DFT results

Crystal & Space group & Method & Lightness (L*) & Colour parameter a* & Color parameter b* & C* value in CIELAB color space \\
\hline
Nb$_2$V$_3$Ga & #194 & r2SCAN meta-GGA & 80 & 1 & 1 & 1 \\
BaPd$_2$GeAs & #139 & r2SCAN meta-GGA & 73 & 1 & 6 & 6 \\
CaPd$_6$Si$_4$ & #187 & r2SCAN meta-GGA & 74 & 2 & -3 & 4 \\
NdAu3Al7 & R-3c, rhombohedral & r2SCAN meta-GGA & 81 & 0.00 & 2 & 2 \\
TiSnS$_3$ & #11 & r²SCAN+rVV10 & 64 & 10 & -1 & 10 \\
CaNiIn & C2/m & r2SCAN meta-GGA & 78 & 2 & 5 & 5 \\
NbNiCuZn & #99 & r2SCAN meta-GGA & 77 & 7 & 8 & 11 \\
Y$_4$Se$_7$ & #111 & r2SCAN meta-GGA & 49 & -4 & -11 & 12 \\
Ti$_5$As$_3$N & #193 & r2SCAN meta-GGA & 75 & 2 & 0.00 & 2 \\
CaLaCu$_2$ & #194 & r2SCAN meta-GGA & 76 & 7 & 7 & 10 \\
cubic ZrP & - & r2SCAN meta-GGA & 66 & 2 & -6 & 6 \\
TaRu$_2$Be & #225 & r2SCAN meta-GGA & 76 & -3 & 3 & 4 \\
Hf$_6$Rh$_5$Zn & #71 & r2SCAN meta-GGA & 72 & 8 & 11 & 14 \\
TiMoC$_2$ & #160 & r2SCAN meta-GGA & 79 & 4 & 7 & 8 \\
Ta$_8$N & #136 & r2SCAN meta-GGA & 77 & 0.00 & 4 & 4 \\
La$_3$Rh$_2$Pd$_2$Ge$_4$ & #71 & r2SCAN meta-GGA & 70 & 4 & -3 & 5 \\
YMg$_4$Zn & #51 & r2SCAN meta-GGA & 87 & 1 & -1 & 2 \\
Ca2MgGa2 & C2/m & r2SCAN meta-GGA & 82 & -2 & 9 & 9 \\
Cu$_5$AgZn$_6$ & #65 & r2SCAN meta-GGA & 82 & 11 & 5 & 12 \\
MgPd5Cu4 & P4/mmm & r2SCAN meta-GGA & 82 & 0.00 & 5 & 5 \\
Sr$_2$Ga$_3$Ge & #69 & r2SCAN meta-GGA & 75 & -6 & 6 & 9 \\
TiV$_2$Si$_6$ & #21 & r2SCAN meta-GGA & 76 & 2 & 5 & 5 \\
Rh$_5$Ga$_4$Sn & #123 & r2SCAN meta-GGA & 74 & -2 & 0.00 & 2 \\
Cu4Sn2S5 & R-3m & r2SCAN meta-GGA & 69 & -7 & -6 & 9 \\
YNiGa$_3$ & #62 & r2SCAN meta-GGA & 77 & 1 & -2 & 2 \\
Mg$_3$AgIn$_4$ & #12 & r2SCAN meta-GGA & 94 & 0.00 & 0.00 & 1 \\
Zr$_2$AgZn & #123 & r2SCAN meta-GGA & 77 & 2 & 0.00 & 2 \\
Zn$_5$Ga$_4$Al & #59 & r2SCAN meta-GGA & 94 & 0.00 & 0.00 & 0.00 \\
MnNiRhGe & #119 & r2SCAN meta-GGA & 76 & -1 & 1 & 2 \\
Sc$_2$Ni$_6$C & #225 & r2SCAN meta-GGA & 76 & 3 & 2 & 4 \\
Mg4NiCu & P4/mcc & r2SCAN meta-GGA & 87 & 1 & 0.00 & 1 \\
ScNiIn & #189 & r2SCAN meta-GGA & 79 & 1 & 4 & 4 \\